Computed values

Formula & Space group & Case & Method & Remark & Conduction band minimum below the vacuum level [eV] \\
\hline
Mo$_{2}$SeS$_{3}$ & No. 6 & atomically thin sheet, 2 layers & mTASK & doubtful & 4.47 \\
Mo2STe3 & C2/m & sheet, 3 layers & r2SCAN+rVV10 & doubtful & 4.37 \\
La2OS2 & Cmc21 & (010) surface, 15.3 Å film & hybrid DFT (HSE06) & - & 2.36 \\
Ag2AuGaF6 & C2/m & (010) surface, 17.1 Å film & HISS & - & 4.06 \\
HgAlSCl(11$\bar{2}$0) & No. 156 & 3.6 Å film & DFT (PBEsol) & - & 2.96 \\
Sc$_{4}$GaN$_{5}$(010) & No. 71 & 6.7 Å film & hybrid DFT (HSE06) & - & 2.62 \\
MgSbSe$_{2}$Br & - & (110)-cut slab, about 11 Å thick (on the ordered crystal's own axes), with I for the outermost Br & mBEEF & - & 4.33 \\
NaInSe$_{2}$(11$\bar{2}$0) & No. 166 & 6.0 Å film & DFT (r2SCAN) & - & 3.51 \\
Cs2K2HgSb2 & R-3m & (11-20) surface, 6.1 Å film & HISS & - & 1.44 \\
Ag$_{2}$TeI$_{4}$(101) & No. 87 & 11.0 Å film & r2SCAN+rVV10 & - & 3.91 \\
Al$_{4}$PAsSb$_{2}$(11$\bar{2}$0) & No. 156 & 8.3 Å film & EV93 & - & 3.36 \\
InAl$_{3}$Sb$_{4}$(010) & No. 8 & 8.9 Å film & HSE12 & - & 3.81 \\
Al5PAsSb3 & Imm2 & (010) surface, 8.4 Å film & DFT (r2SCAN) & - & 4.12 \\
Si$_{2}$GeSn(010) & No. 42 & 14.5 Å film, hydrogen-capped & EV93 & - & 3.37 \\
Ca$_{2}$RhF$_{8}$(001) & No. 12 & 4.2 Å film & HSE12s & doubtful: this k-mesh is coarse for a metal & 7.25 \\
GaAl$_{2}$AsSb$_{2}$(100) & No. 119 & 8.5 Å film & HISS & - & 3.93 \\
FrGaS$_{2}$(001) & No. 15 & 10.9 Å film & DFT (r2SCAN) & - & 2.39 \\
MgHg$_{4}$SeTe$_{4}$(100) & No. 44 & 4.6 Å film & AM05 & - & 3.50 \\
Na$_{2}$Tl$_{3}$Br$_{5}$ & - & (100)-cut slab, about 13 Å thick (on the ordered crystal's own axes), with In for the outermost Tl & DFT (r2SCAN) & - & 3.26 \\
Mg2AgInS4 & Cm & (010) surface, 8.1 Å film & AM05 & - & 3.91 \\
ScSbTe & Pnma & (010) surface, 8.1 Å film & hybrid DFT (HSE06) & doubtful & 4.60 \\
RbScO$_{2}$ & - & (110)-cut slab, about 10 Å thick (on the ordered crystal's own axes), with Na for the outermost Rb & hybrid DFT (HSE06) & - & 1.61 \\
GeSSe & - & sheet & hybrid DFT (HSE06) & doubtful & 3.68 \\
Al$_{2}$WO$_{6}$(11$\bar{2}$0) & No. 162 & 9.5 Å film & DFT (r2SCAN) & - & 4.93 \\
AlGeP(11$\bar{2}$0) & No. 156 & 7.8 Å film & DFT (r2SCAN) & - & 4.56 \\
CaO$_{4}$Cl$_{2}$ & No. 68 & atomically thin sheet, 2 layers & r2SCAN+D3(BJ) & - & 1.82 \\
Pd$_{3}$V$_{2}$S$_{8}$ & No. 164 & atomically thin sheet, 3 layers & vdW-DF & - & 5.35 \\
Bi$_{2}$Se$_{2}$Te & - & atomically thin sheet & hybrid DFT (HSE06) & doubtful & 4.42 \\
AgSnInSe$_{3}$(010) & No. 63 & 13.4 Å film & DFT (LDA) & - & 4.36 \\
HfS$_{2}$ (hafnium disulphide) & No. 166 & atomically thin sheet, 2 layers & DFT (LDA) & - & 5.55 \\
GaSF & - & Sn$_\text{Ga}$ defect in a sheet, 1 in 12 & HISS & doubtful & 5.66 \\
Cs$_{2}$KRhCl$_{6}$(110) & No. 225 & 14.9 Å film & hybrid DFT (HSE06) & - & 3.47 \\